At the optB88-vdW level, Li$_4$NI (P4/nmm) shows a conduction-band effective mass of 0.28 mₑ.
At the GGA-PBEsol level, Sb$_3$As$_5$O$_{14}$ (P-1) shows a conduction-band effective mass of 1.19 mₑ.
At the vdW-DF3-opt2 level, SrPbZn₂O₂S₂ (P3m1) shows a conduction-band effective mass of 0.27 mₑ.
According to rVV10, SiH$_2$Br$_2$ (C2/c) (under 2 GPa) has a conduction-band effective mass of 0.49 mₑ.
According to GGA-PBEsol, Rb$_2$LiNF$_6$ (Fm-3m) has a conduction-band effective mass of 1.81 mₑ.
At the r²SCAN level, Al2TaNbO8 (Pnc2) (at 12 GPa) (remark: doubtful) shows a conduction-band effective mass of 1.03 mₑ.
According to GGA-PBEsol, LiNbRuSi (F-43m) (remark: doubtful: the gap is so narrow that the bands may be inverted) has a conduction-band effective mass of 0.30 mₑ.
According to rVV10, Ge$_2$H$_{12}$Ga$_2$N$_2$ (P2$_1$/c) has a conduction-band effective mass of 0.73 mₑ.
At the r²SCAN+D3(BJ) level, MoSeTe (P63mc) shows a conduction-band effective mass of 0.55 mₑ.
According to rSCAN, a 2D sheet of bismuthyl iodide has a conduction-band effective mass of 0.19 mₑ.
At the r²SCAN+D3(BJ) level, SiNH$_6$F (R3m) shows a conduction-band effective mass of 0.61 mₑ.
According to r²SCAN, ordered Mg$_{0.4}$Zn$_{0.6}$O (Imm2) (-4.5% biaxial strain parallel to (001)) has a conduction-band effective mass of 0.28 mₑ.
At the GGA-PBEsol level, Mg2PAs3 (Cmc21) shows a conduction-band effective mass of 0.42 mₑ.
At the PBEsol+D3(BJ) level, phosphorus(V) oxide (P6$_3$/mmc) shows a conduction-band effective mass of 0.55 mₑ.
According to r²SCAN, HgTlN₃O₆ (R3) has a conduction-band effective mass of 0.54 mₑ.
According to r²SCAN, anosovite-type tritantalum pentanitride (-1.5% axial strain in the [001] direction) has a conduction-band effective mass of 0.46 mₑ.
At the vdW-DF-cx level, C6H22Br4N2Sn (P-1) (at 3 GPa) shows a conduction-band effective mass of 1.18 mₑ.
At the GLLB-SC level, Zn$_4$SeTe$_2$S (Cm) (+1.6% [001] uniaxial strain, lateral dimensions fixed) shows a conduction-band effective mass of 0.13 mₑ.
According to WC, hexagonal cadmium(II) telluride has a conduction-band effective mass of 0.06 mₑ. When CdTe (F-43m) is measured, the electron mass is 0.11 m_e (density-of-states).
At the GGA-PBEsol level, scheelite LuNbO4 (I41/a) shows a conduction-band effective mass of 2.07 mₑ.
According to MVS, Ca3SeTe2 (P-3m1) (on the lattice of Ca3STe2) has a conduction-band effective mass of 0.36 mₑ.
According to GGA-PBEsol, half-Heusler ZrPdPb (F-43m) has a conduction-band effective mass of 0.50 mₑ.
At the r²SCAN level, C$_{14}$H$_{12}$F$_{12}$I$_2$N$_2$ (P-1) (under 4 GPa) (remark: doubtful) shows a conduction-band effective mass of 6.65 mₑ.
At the r²SCAN level, ZnHfO3 (R-3) shows a conduction-band effective mass of 0.42 mₑ.
According to HSE, K$_5$AgO$_2$Se (P4/mmm) (at the lattice parameters of K$_5$AgO$_2$Po) has a conduction-band effective mass of 0.53 mₑ.
According to r²SCAN, CuCa2GaTe4 (I-42m) has a conduction-band effective mass of 0.20 mₑ.
At the TASK level, Cd$_4$SSe$_2$Te (P-4m2) shows a conduction-band effective mass of 0.15 mₑ.
At the HSE level, rock-salt strontium monoxide (Fm-3m) (+3% biaxial strain parallel to (110)) shows a conduction-band effective mass of 0.51 mₑ. When unstrained SrO (Fm-3m) is measured, the electron mass is 0.77 m_e (polaron, Hall mobility).
At the r²SCAN level, wolframite-type gallium orthotantalate (+1% biaxial strain parallel to (001)) shows a conduction-band effective mass of 0.92 mₑ.
According to HSE06+D3, elemental sulfur (C2/c) (-0.75% biaxial strain parallel to (100)) has a conduction-band effective mass of 0.97 mₑ.
At the GGA-PBEsol level, Cd$_2$Zn$_4$S$_5$Te (P3) (-4.5% (0001) biaxial strain, out-of-plane dimension fixed) shows a conduction-band effective mass of 0.15 mₑ.
According to TPSS, Al$_2$Ti$_2$O$_7$ (C2/c) has a conduction-band effective mass of 2.61 mₑ.